DFT results

compound	symmetry	system	theory	remark	result
AlInGa₂O₆	R3	-	LDA	doubtful	hole conductivity effective mass (directional harmonic mean) 1.584 m0
ScSbSe₂Te	R3m	-	r2SCAN+rVV10	-	hole conductivity effective mass (directional harmonic mean) 0.295 m0
BaSrSb4O12	P2/m	-2.25% biaxial strain in the (001) plane	PBE	doubtful	hole conductivity effective mass (directional harmonic mean) 2.774 m0; E_strain 13.44 meV/atom
GaAlS₃	Cm	-	SCAN	doubtful	hole conductivity effective mass (directional harmonic mean) 1.084 m0